Simulation summary

amorphous Al2O3 surface with an OH density of 7.2 nm⁻², reaction O-H* + Ti(NMe2)4 → O-Ti(NMe2)3* + HNMe2 (Ti(NMe2)4 = tetrakis(dimethylamido)titanium), 1.11 nm² supercell
functional: rev-vdW-DF2//r2SCAN+rVV10
remark: not checked against measurements; one patch of a glass that a learned potential made; other bonds change too; the slab has a lower form
reaction energy to the fully separated products, referenced to the separated reactants: -1.76 eV

clean molybdenum (110) surface, reaction [C6H5N]H* + SiH3(NiPr2) → [C6H5N]SiH3* + HNiPr2 (SiH3(NiPr2) = (diisopropylamino)silane) at a full inhibitor layer of aniline (bound by aniline → C6H6N* + ½ H2; 2.6 per nm²), 1.54 nm² supercell
functional: rev-vdW-DF2//r2SCAN+rVV10
remark: not checked against measurements
reaction energy with the products still adsorbed, referenced to the separated reactants: -0.42 eV
reaction energy to the fully separated products, referenced to the separated reactants: 0.13 eV

(100)-oriented Si0.5Ge0.5 with a 2×1 surface whose dimer atoms each carry one F, etch step (*Ge)2(*GeF)SiF + H(g) → (*Ge)(*GeF)SiHF + *Ge• (H• breaking the Si-Ge back bond, from the Si side), at a site with one Si that starts bonded to F at 1.59, Ge at 2.38, Ge at 2.38 and Ge at 2.46 Å, whose 2.38 Å bond breaks, 1.22 nm² cell
functional: HSE06-D3(BJ)//r2SCAN+rVV10 with a ωB97M-V cluster correction
remark: not checked against measurements; one random arrangement of the alloy
reaction energy ΔEr (product relative to isolated reactants): -1.33 eV

the reaction Si(CH3)(N(C(CH3)(NCH3))(CH3))* → Me-amd* + SiCH3* on Cu(111), Me-amd: N,N'-dimethylacetamidinate
functional: rev-vdW-DF2
remark: not checked against measurements
ΔrE for separately adsorbed species: 0.28 eV